Simulation summary

We ran r2SCAN+rVV10 on rescaled r2SCAN geometries on the neutral hafnium vacancy (VHf) in HfB<sub>2</sub> (hafnium boride) (space group P6/mmm, #191) (removed Hf referred to the pure element) (remark: not checked against measurements) and found that its formation energy is 4.87 eV. When the neutral niobium vacancy (VNb) in NbB<sub>2</sub> (niobium boride) (space group P6/mmm, #191) (removed Nb referred to the pure element) is calculated with PBEsol on rescaled r2SCAN geometries (remark: not checked against measurements; the real crystal is probably full of vacancies, unlike this ideal one), the formation energy is 1.86 eV.